Calculated properties

With r²SCAN+rVV10, we obtain for ordered SrTe0.25Se0.75 (space group P2/c, no. 13) a vibrational free energy (50 K) of 20 meV/atom, a vibrational free energy (100 K) of 14 meV/atom, a vibrational free energy (200 K) of -12 meV/atom, a vibrational free energy (298 K) of -49 meV/atom, a vibrational free energy (600 K) of -210 meV/atom and a vibrational free energy (1000 K) of -482 meV/atom.
With r²SCAN, we obtain for La2GaSbO7 (space group Imma, no. 74) a vibrational free energy (50 K) of 61 meV/atom, a vibrational free energy (100 K) of 59 meV/atom, a vibrational free energy (200 K) of 49 meV/atom, a vibrational free energy (298 K) of 32 meV/atom, a vibrational free energy (600 K) of -60 meV/atom and a vibrational free energy (1000 K) of -237 meV/atom.